DFT results

- bixbyite In₂O₃ (Ia3̄), missing O atom (v(O)), charge +1, spin 1/2, about C1 symmetry, nucleus: In with 5 O at 2.08 to 2.19 Å, with the most spin: DFT-HSE06 (remark: probably depends on the cell's size) ¹¹⁵In nuclear quadrupole coupling constant -185 MHz, quadrupolar asymmetry parameter η_Q 0.73, spin-up minus spin-down electron count in the atom's Voronoi cell 0.118 electrons, N_s↑ − N_s↓ in the atom's PAW sphere 0.029 electrons, atomic p spin population ρ_p (PAW sphere) 0.013 electrons, N_d↑ − N_d↓ in the atom's PAW sphere 0.005 electrons